## tetragonal Hf₂LaNaO₆ in P4/mmm, #123
DFT (PBEsol) results
G_Hill: 88.15 GPa
aggregate Young's modulus Y (VRH): 227.4 GPa
elastic modulus C11: 348.1 GPa
elastic modulus C12: 67.55 GPa
elastic modulus C13: 106.1 GPa